First-principles data

Q: What does DFT (r2SCAN) give for wurtzite AlN with 16.7% In on the cation sublattice ((0001) film, +2% biaxial strain, one Al₄₀In₈N₄₈ SQS, single-domain) (remark: the same calculation in r2SCAN+rVV10 missed its lab check)?
A: The effective piezoelectric coefficient d33,f of a clamped film along the film normal is 5.44 pm/V.

Task: estimate the RPBE//rev-vdW-DF2 result for loss of H from the side group of cyclo[C(CH(CH₃)₂)CHCHC(CH₃)(O)CHCH]* to the surface, giving cyclo[C(C(CH₃)₂)CHCHC(CH₃)(O)CHCH]* + H*, on Ru(101̄1).
Answer: ETS − EIS, with the adsorbed reactant as initial state 0.44 eV

Q: What does scalar-relativistic ωB97M-V give for the Li + Zr system (two neutral atoms in free space) (state: lowest found, energy reference: free atoms) (remark: not checked against measurements)?
A: The interaction energy at a separation of 0.35 Å is 768.1 eV, the interaction energy at a separation of 0.4 Å is 554.2 eV, the interaction energy at a separation of 0.45 Å is 405.0 eV, the interaction energy at a separation of 0.5 Å is 300.8 eV, the interaction energy at a separation of 0.6 Å is 175.1 eV and the interaction energy at a separation of 0.7 Å is 108.8 eV.

Task: estimate the HSE06 (relaxed in HSE06) result for nitrogen substituting for oxygen in amorphous indium gallium zinc oxide (In:Ga:Zn = 2:1:3) (O site, defect-free cell: d(O–Ga) = 1.86 Å, d(O–Zn) = 1.99, 2.07 Å, d(O–In) = 2.24 Å) (remark: a learned potential made the glass; not checked against measurements, and a related check on crystals missed; one site in one model).
Answer: effective electron–electron correlation energy U -0.58 eV

Task: estimate the rev-vdW-DF2 result for an ordered monolayer of the carboxylic acid C13H10O2 (R-COOH → RCOO* + ½ H2, R = biphenyl-4-yl) on unmodified TiN (100) surface (remark: not checked against measurements; a small difference, which magnifies errors).
Answer: reaction energy per additional molecule as coverage goes from 3.20 to 3.74 nm⁻² (negative if favourable) -3.2 eV and reaction energy per additional molecule as coverage goes from 3.74 to 4.48 nm⁻² (negative if favourable) -3.4 eV

Q: What does RPBE on r2SCAN geometries give for La on Al's site in Al3Sc (Pm-3m) (rich limits set by the pure elements or spontaneous vacancies, ignoring other compounds) (remark: not checked against measurements)?
A: The La impurity formation energy in the Al-rich limit, referenced to bulk La is 2.73 eV and the La impurity formation energy in the Sc-rich limit, referenced to bulk La is 2.15 eV.

Task: estimate the r2SCAN with semicore states result for amorphous InGaZnO_x (In/Ga/Zn molar ratio 1/2/1) (defects: none) (remark: such values missed their lab check; a learned potential made the glass).
Answer: average magnitude of the ¹⁷O quadrupole coupling constant C_Q (mean of 4 melt-quenched structures) 4.14 MHz, ¹⁷O ⟨abs(C_Q)⟩ (min over 4 quenched cells) 3.99 MHz, upper end of the range of mean ¹⁷O C_Q magnitudes across 4 quenched samples 4.35 MHz, scatter (1σ) of the mean size of the quadrupole coupling C_Q of ¹⁷O (over 4 quenched samples) 0.16 MHz, mean size of the quadrupole coupling C_Q of ⁶⁷Zn (mean over 4 quenched samples) 24.2 MHz and mean size of the quadrupole coupling C_Q of ⁶⁷Zn (lowest of 4 quenched samples) 22.3 MHz

Task: estimate the r2SCAN+rVV10 result for the reaction Si-H + HF → Si-F + H2 of one molecule with one Si-H bond in hydrogenated amorphous silicon nitride (SiN:H) with 20% H (modelled as Si44N62H26) (at one 1.48 Å bond picked for a low transition state, with the attacked Si bonded to H at 1.48, N at 1.71, N at 1.76 and N at 1.79 Å, and the leaving H to 1 Si, with the molecule beside it, before it reacts) (remark: the glass is a bond-switching model).
Answer: QTAIM charge of the attacked Si center 2.99 e, Bader charge q(H) of the leaving atom -0.67 e, QTAIM charge of the molecule's F atom -0.80 e and transferred-H Bader charge 0.70 e

Task: estimate the rev-vdW-DF2 result for CH₃Cl(ads) → CH₃(ads) + Cl(ads) on Si-terminated RhSi(011) (MnP type, axes b < a < c).
Answer: C-Cl bond length in the transition state (breaking bond) 2.33 Å, ν‡ (magnitude of the imaginary frequency, fixed slab) 368 cm⁻¹, transition-state net Bader charge of the adsorbate -0.34 e and zero-point energy contribution to the forward activation barrier -0.07 eV

Task: estimate the r2SCAN+rVV10 result for SiH3Cl adsorbed on bare NiAl(110) (coverage 1.08 per nm², intact) (remark: partly dissociated, with a bond stretched by over 18%; at best metastable, as a reacted form is lower in r2SCAN+rVV10).
Answer: total Bader charge summed over the adsorbate atoms, net of nuclear charge -0.28 e and change in work function on adsorption (ΔΦ) -0.04 eV

Task: estimate the DFT (r2SCAN) result for Nb_Hf–V_O in monoclinic hafnium oxide (P2₁/c, #14) (O site with 4 Hf ligands, mean bond length 2.20 Å, net spin moment 1 μB when the charge is 0 and 2 μB when it is -1) (remark: the host also self-traps holes; such values missed their lab check).
Answer: free-to-bound emission linewidth at 0 K (hole capture in charge state -1) 0.49 eV

Q: What does HSE06 on r2SCAN geometries give for an O atom (bonded to 1 Ga and 2 Zn; 3.19 Å from the defect) at an O vacancy holding one H (charge +1; as H on metal; the missing O was bonded to 1 In, 1 Ga and 1 Zn; nearest metals Ga at 2.0 Å, Zn at 2.0 Å, In at 2.5 Å, Zn at 3.2 Å and In at 3.4 Å) in InGaZnO₄ with an amorphous structure (remark: such values missed their lab check; a learned potential made the glass)?
A: The ¹⁷O NMR quadrupolar coupling parameter C_Q is 5.62 MHz.

Q: What does r2SCAN+rVV10 give for RuO4 adsorbed on a full inhibitor layer of butanoic acid (bound by nPrCOOH + OH* → C4H7O2* + H2O; 3.4 per nm²), less one molecule per cell, on amorphous SiO2 with 4.1 OH per nm² (1.45 nm² cell) (remark: not checked against measurements; one patch of a glass that a learned potential made; the slab has a lower form)?
A: The E_ads of the molecule (negative = bound) is -0.58 eV.

Task: estimate the TASK result for interstitial H at the interface between SiO₂ and Si₀.₇₅Ge₀.₂₅(110) strained to the Si lattice (0.1 Å into the Si0.75Ge0.25 from interface 2, bonded to 1 O at charge +1, bonded to 1 Si at charge -1) (remark: one site in one model; its depth differs with its charge; the same calculation in HSE06 missed its lab check).
Answer: effective correlation energy U for defect charge q = 0 -0.20 eV

Q: What does r2SCAN+rVV10//rev-vdW-DF2 give for CN* → C* + N* on Si/Ti-terminated Ti₅Si₃(0001) (remark: the same calculation in rev-vdW-DF2 missed its lab check; run without spin, with rev-vdW-DF2's change with spin added; the program warned about an electronic state)?
A: The ETS − EIS, with the adsorbed reactant as initial state is 1.64 eV.

Q: What does transition-state theory on optB88-vdW//r2SCAN+rVV10 give for bis(tert-butylimido)bis(dimethylamido)molybdenum adsorbed on a full inhibitor layer of trimethoxy(propyl)silane (bound by Si(nPr)(OMe)3 → SiC5H13O2* + CH2O* + ½ H2; 2.0 per nm²) on clean molybdenum (110) surface (1.54 nm² periodic slab model) (remark: not checked against measurements; with estimated vibrations)?
A: The Arrhenius E_des for intact molecular desorption at 250 °C is 1.04 eV, the log10[k_des,mol (s⁻¹)] at 150 °C is 7.3, the log10[k_des,mol (s⁻¹)] at 250 °C is 9.7 and the log10[k_des,mol (s⁻¹)] at 350 °C is 11.3.

Task: estimate the optB88-vdW//rev-vdW-DF2 result for the elementary step CH₃C(O)CC(CH₂)O* + O* → CH₃C(O)CC(CH)O* + OH* on Ir(211) (remark: the same calculation in rev-vdW-DF2 missed its lab check).
Answer: energy barrier measured from the isolated adsorbed reactants 1.60 eV

Task: estimate the PBEsol on r2SCAN+rVV10 geometries result for a T-phase (P4mm) PbTiO₃ (001) layer between two grounded V (001) contacts (16 cation planes thick, ending in TiO2 below and PbO above, bcc V strained to fit the film, abrupt single-domain model) (remark: not checked against measurements; the electrode is strained by up to 7.9%; carriers spilled into the film in r2SCAN+rVV10, so barriers and fields reflect a pinned band edge, not the interface; sensitive to the k-mesh).
Answer: difference in average electron barrier height of the two interfaces (polarization up minus down) 0.14 eV

Q: What does DFT (r2SCAN) give for an O atom (bonded to 1 In and 3 Zn; 3.57 Å from the defect) at an O vacancy (charge 0; the missing O was bonded to 4 Zn; nearest metals Zn at 1.4 Å, Zn at 1.7 Å, Zn at 2.1 Å, Zn at 2.5 Å and Zn at 3.6 Å) in amorphous In-Zn oxide (In:Zn = 1:5) (remark: such values missed their lab check; a learned potential made the glass)?
A: The ¹⁷O NMR quadrupolar coupling parameter C_Q is 2.72 MHz and the ηQ is 0.67.

Task: estimate the ωB97X-D3(BJ) result for gaseous thiophene⁺ (doublet, cation of: thiophene).
Answer: E_ZPE 1.804 eV

Task: estimate the transition-state theory on ωB97M-V//PBE0-D3(BJ) result for the gas-phase reaction Sc(nPr)3 → ScH(nPr)2 + propene (remark: not checked against measurements; the saddle lies below the separated products).
Answer: log10 of the high-pressure-limit unimolecular rate constant k∞ in s⁻¹ at 200 °C 5.1, log10 of the high-pressure-limit unimolecular rate constant k∞ in s⁻¹ at 300 °C 6.6 and log10 of the high-pressure-limit unimolecular rate constant k∞ in s⁻¹ at 400 °C 7.6

Task: estimate the HISS result for the point defect N_Ga in wurtzite gallium nitride (P6₃mc, #186) (total magnetic moment 0 μB for q = 0 and 1 μB for q = -1, metastable configuration at q = 0) (remark: from an extrapolated curve; such barriers missed their lab check, and real ones can be far lower).
Answer: classical barrier to hole trapping by the defect in charge state -1, from configuration-coordinate curves 0.51 eV

Q: What does r2SCAN on r2SCAN+rVV10 geometries give for an O atom (bonded to N, and to Ru of the surface) of intact adsorbed N2O on clean RuAl(110) slab (areal coverage of 1.00 per square nanometer) (remark: at best metastable, as a reacted form is lower)?
A: The ground-state Bader charge of O is -0.59 e, the Bader charge on O in the core-hole state, including the charge of the hole is -0.45 e and the Bader electrons gained by the adsorbate upon core-hole creation (overestimates the charge transfer) is 0.81.

Q: What does PBE0-D3(BJ) give for gaseous GaBr3(C2H4)?
A: The d(Ga-Br), centre to ligand is 2.282 Å, the d(Ga-C), centre to ligand is 2.601 Å, the q_IAO of the central Ga is 0.59 e and the net Bader charge on the Ga center is 1.41 e.

Task: estimate the r2SCAN+rVV10 result for SiMe3Cl adsorbed on W(110), with half a layer of O in threefold hollows (2×1) (0.88 intact molecules per nm²) (remark: at best metastable, as a reacted form is lower in r2SCAN+rVV10).
Answer: surface deformation energy 0.06 eV, adsorbate deformation energy 0.05 eV, interaction energy (E_int) of the distorted fragments, adsorbate and surface -0.76 eV and change in nonlocal dispersion energy on adsorption -0.47 eV

Task: estimate the rev-vdW-DF2 result for (CH₃)₃CN/t-MoSi₂(112), Si-terminated surface (periodic surface cell of 1.24 square nanometres).
Answer: work function Φ at 3.2 nm⁻² 2.95 eV, Δq_Bader per adsorbate (mean, negative for electron gain) at 3.2 nm⁻² -1.46 e, work function Φ at 4.0 nm⁻² 3.36 eV and Δq_Bader per adsorbate (mean, negative for electron gain) at 4.0 nm⁻² -1.41 e

Task: estimate the rev-vdW-DF2//r2SCAN+rVV10 result for H2O adsorbed on a full inhibitor layer of acetic acid (bound by AcOH + NH2* → C2H3O2* + NH3; 4.3 per nm²) on amorphous Si₃N₄ with 4.3×10¹⁴ cm⁻² NH₂ and 4.3×10¹⁴ cm⁻² NH (1.16 nm² periodic slab model) (remark: r2SCAN+rVV10 missed its lab check on layers' densities and losses; one patch of a glass that a learned potential made; the slab has a lower form).
Answer: E_ads of the molecule (negative = bound) -0.57 eV

Q: What does rev-vdW-DF2 give for cyclic CH₂CH₂CH₂CHCH adsorbed on the Co(0001) surface (remark: this method missed its lab check on binding energies)?
A: The harmonic Gibbs free energy of adsorption at 10 Pa and 200 °C is 0.13 eV, the harmonic Gibbs free energy of adsorption at 10 Pa and 300 °C is 0.40 eV and the harmonic Gibbs free energy of adsorption at 10 Pa and 400 °C is 0.68 eV.

Q: What does optB88-vdW//rev-vdW-DF2 give for the reaction Al(CH3)2BrCl* → Al(CH3)BrCl* + CH3* on Al-terminated Al3Ta(110) (remark: this method puts whole depositions too far uphill)?
A: The energy change of the surface reaction, each species adsorbed on its own is -0.33 eV.

Q: What does PBE0-D3(BJ)/SMD//B3LYP-D4 give for the aqueous cleavage of the Si-O bond of Si(OH)3-OH by HF (3 further explicit waters, etchant at 1 mol/L, associative path) (remark: this method missed its lab check)?
A: The G(reactant complex) − G(separated reactants) at 25 °C is 12.0 kJ mol⁻¹, the free energy of the Si–F bond-forming transition state TS1 relative to the isolated reactants at 25 °C is 66.2 kJ mol⁻¹, the G(first intermediate, adduct) − G(separated reactants) at 25 °C is 33.0 kJ mol⁻¹, the G(INT2, adduct) − G(separated reactants) at 25 °C is 22.4 kJ mol⁻¹, the ΔG(TS3, Si–O cleavage) vs. separated reactants at 25 °C is 31.5 kJ mol⁻¹ and the free energy of the product complex with respect to the isolated reactants at 25 °C is -5.9 kJ mol⁻¹.

Task: estimate the HSE06 (partly with r2SCAN force constants) + T-matrix and Boltzmann transport result for interstitial Zn in wurtzite AlN (P63mc) (charge +2, no free-carrier scattering, 1e20 defects/cm³, averaged over directions) (remark: the same calculation in r2SCAN missed its lab check on dopants that give free carriers; the defect's scattering is probably a little low).
Answer: lattice thermal conductivity suppression (1 − κL/κL,0) at 300 K 65 % and increase in thermal resistivity at 300 K 5.4 m K/kW

Q: What does hybrid DFT (HSE06) give for free-standing monolayer MoSSe (Janus 2H) (remark: such values missed their lab check)?
A: The VBM relative to the vacuum level is -6.07 eV.